With MS2, we obtain for the (100) facet of As2Ga3Sb [I-4m2, No. 119] (6.3 Å film) (remark: doubtful: it includes the strain energy of another functional's geometry) a surface energy σ of 0.67 J m-2.

With r2SCAN, we obtain for the (110) facet of indium nitride [F-43m, No. 216] (14.1 Å film) a surface energy σ of 1.53 J m-2.

With PBE, we obtain for the (11-20) facet of Ge2PbSi [R3m, No. 160] (8.3 Å film) (remark: doubtful: it includes the strain energy of another functional's geometry) a surface energy σ of 0.54 J m-2.

Calculations on the (110) facet of rock-salt zirconium nitride [Fm-3m, No. 225] (4.9 Å film) with PET-OMat-S (machine-learned potential) yield a surface energy σ of 2.44 J m-2.

With PBE, we obtain for the (10-10) facet of LiPt2Sn [P63/mmc, No. 194] (7.8 Å film) a surface energy σ of 1.10 J m-2.

With LDA, we obtain for the (110) facet of Ru2ScTa [Fm-3m, No. 225] (8.9 Å film) (remark: doubtful: it includes the strain energy of another functional's geometry) a surface energy σ of 2.83 J m-2.

Calculations on the (010) facet of Pb5S4Te [C2/m, No. 12] (4.3 Å film) with PET-OMat-S (machine-learned potential) yield a surface energy σ of 0.16 J m-2.

Calculations on the (110) facet of fcc platinum (20.8 Å film) with r2SCAN+rVV10 (remark: doubtful: it includes the strain energy of another functional's geometry) yield a surface energy σ of 2.54 J m-2. As measured, Pt (Fm-3m) has a mean surface energy of 2.28 J/m² (at the melting point).